## Ta48Si12C40 with an amorphous structure, structure obtained by quenching the liquid
DFT (PBEsol) results
remark: some light atoms bonded to each other; a learned potential made the glass
shortest d(Si–Si): 2.32 Å
minimum Si–C pair distance r_min: 1.82 Å
minimum Si–Ta pair distance r_min: 2.42 Å
shortest d(C–C): 1.38 Å
minimum C–Ta pair distance r_min: 1.99 Å
shortest d(Ta–Ta): 2.67 Å